Computed values

| Crystal | System | Functional | Remark | Transition-state energy of an earlier step on adsorption (relative to the separated reactants) [eV] |
|---|---|---|---|---|
| a-Al<sub>2</sub>O<sub>3</sub> (7.2 OH/nm²) | reaction O-H* + SiHCl3 → O-SiHCl2* + HCl, 1.11 nm² periodic slab model | optB88-vdW//r2SCAN+rVV10 | r2SCAN+rVV10 missed its lab check on barriers; a lower path may exist; an adduct forms first, over the path's highest saddle; one patch of a glass that a learned potential made; the slab has a lower form | -0.46 |